First-principles data

compound, functional, remark, binding energy of the free neutral atom to the sheet (positive if bound) [eV]
an adatom of Mg on free-standing monolayer 2H-MoSe2, rev-vdW-DF2, not checked against measurements, 0.37